{"formula": "NaLiTe", "sg": "P4/nmm, no. 129", "xc": "PET-OMAD-S (machine-learned potential)", "stiffness matrix element C44 [GPa]": 14.79, "ν_VRH": 0.245, "longitudinal sound speed in the polycrystalline material [km s⁻¹]": 3.472, "transverse elastic wave velocity in the polycrystal [km s⁻¹]": 2.017, "θD^el [K]": 229.6}
{"formula": "Cs₂InBr₅", "sg": "P4/mmm, no. 123", "xc": "vdW-DF3-opt2", "stiffness matrix element C44 [GPa]": 4.98, "ν_VRH": 0.301, "longitudinal sound speed in the polycrystalline material [km s⁻¹]": 2.285, "transverse elastic wave velocity in the polycrystal [km s⁻¹]": 1.220, "θD^el [K]": 119.0}
{"formula": "PtCu₂Al", "sg": "I4̄m2, no. 119", "xc": "EAM (force field)", "stiffness matrix element C44 [GPa]": 60.87, "ν_VRH": 0.370, "longitudinal sound speed in the polycrystalline material [km s⁻¹]": 3.999, "transverse elastic wave velocity in the polycrystal [km s⁻¹]": 1.816, "θD^el [K]": 258.2}
{"formula": "chalcopyrite ZnSiP2", "sg": "I-42d", "measured": "Debye temperature 445.2 K (calorimetric, extrapolated to 0 K)", "xc": "DFT (r2SCAN)", "stiffness matrix element C44 [GPa]": 78.00, "ν_VRH": 0.237, "longitudinal sound speed in the polycrystalline material [km s⁻¹]": 7.160, "transverse elastic wave velocity in the polycrystal [km s⁻¹]": 4.205, "θD^el [K]": 521.0}
{"formula": "ZrW₂", "sg": "P6₃/mmc, no. 194", "xc": "EAM (force field)", "stiffness matrix element C44 [GPa]": 92.16, "ν_VRH": 0.308, "longitudinal sound speed in the polycrystalline material [km s⁻¹]": 5.030, "transverse elastic wave velocity in the polycrystal [km s⁻¹]": 2.650, "θD^el [K]": 333.5}
{"formula": "magnesium thioaluminate", "sg": "I4̄2m, no. 121", "xc": "PET-OMat-S+D3(BJ) (machine-learned potential)", "stiffness matrix element C44 [GPa]": 17.83, "ν_VRH": 0.355}
{"formula": "CaYPS", "sg": "R3m, no. 160", "xc": "DFT-PBEsol", "stiffness matrix element C44 [GPa]": 56.15, "ν_VRH": 0.218, "longitudinal sound speed in the polycrystalline material [km s⁻¹]": 6.205, "transverse elastic wave velocity in the polycrystal [km s⁻¹]": 3.724, "θD^el [K]": 434.6}
{"formula": "Sc8Si4Te3Se", "sg": "R-3m", "xc": "PET-OMat-S (machine-learned potential)", "stiffness matrix element C44 [GPa]": 53.22, "largest normal-mode wavenumber at the simulation cell's Brillouin-zone center [cm⁻¹]": 319.3, "ΔE_mix vs. R3̄m Sc₂SiTe and R3̄m Sc₂SiSe [meV per atom]": 11.75, "ν_VRH": 0.263, "longitudinal sound speed in the polycrystalline material [km s⁻¹]": 5.282, "transverse elastic wave velocity in the polycrystal [km s⁻¹]": 2.995}